DFT results

Compound  System  Method  Remark  Bond length averaged over the stretching bonds [Å]  Cartesian IFC between the bonded atoms in the bond direction [eV/Å²]  Participation of the named motion in the band [%]
α-cristobalite SiO2(101) with 4.9 single silanols per nm²  band of the C-C stretch of CH3 bonded to C (mixed with the rock of CH3 bonded to C; the 2nd highest in wavenumber of 3 such; one mode per cell) at the reacting site after the step O-H* + Mo(NtBu)2(NMe2)2 → O-Mo(NtBu)2(NMe2)* + HNMe2, 1.6 nm² cell  r2SCAN+rVV10  the product may have lower forms  1.533  15.8  47